The [11-2]-oriented open step on the nitrogen-terminated (111) face of TiN [Fm-3m] (unreconstructed, one layer high, from the vicinal (153) surface with terraces 4.5 Å wide, second lowest-energy edge termination in PBEsol at midway chemical potentials, whose least coordinated atom is N with 2 neighbours, stoichiometric) was studied in GGA-PBEsol, where its number of missing neighbours per period (within 2.53 Å, beyond the terraces') equals 2, its step period equals 5.16 Å and its step height equals 2.43 Å.
Within GGA-PBEsol, the step along [010] on the Al-ended (100) surface of NiAl [Pm-3m] (unreconstructed, one layer high, from the vicinal (401) surface with terraces 11.4 Å wide, second lowest-energy edge termination in PBEsol at midway chemical potentials, whose least coordinated atom is Al with 6 neighbours, with 0.5 more Al atoms per period than the crystal and its terraces would have) is found to have a number of missing neighbours per period (within 2.98 Å, beyond the terraces') of 6, a step period of 2.86 Å and a step height of 2.86 Å.